First-principles data

We ran DFT (r2SCAN) on Hf2Zr2Pd [#12] and found that its intensity reflection coefficient at 450 nm is 52 %, its intensity reflection coefficient at 550 nm is 55 %, its intensity reflection coefficient at 633 nm is 60 % and its intensity reflection coefficient at 650 nm is 61 %. When BaPt5Ge2 [#71] is calculated with DFT (r2SCAN), the DOS at the Fermi level (SOC included) is 0.34 per eV per atom. When Na2Al2SeS3 [#5] is calculated with r2SCAN shifted to the HSE06 gap, the refractive index for 589 nm light polarised at an angle of 9° to the a-axis is 2.06, the refractive index along the b axis at 589 nm is 2.09 and the refractive index at 589 nm nearly normal to the ab plane is 2.11. We ran DFT (r2SCAN) on CaPt3Ga6 [#11] and found that its formation energy per atom is -0.68 eV/atom.